{"formula": "Fe5Ga", "sg": "Cmmm", "case": "interstitial Al", "xc": "r2SCAN", "remark": "with one Fe atom pushed out of its site, with the framework broken", "binding energy (BE) of one additional Al atom [eV]": -3.38}
{"formula": "Ni7B3", "sg": "P63mc", "case": "interstitial Al", "xc": "r2SCAN", "remark": "with one B atom pushed out of its site, with the framework broken", "binding energy (BE) of one additional Al atom [eV]": -1.38}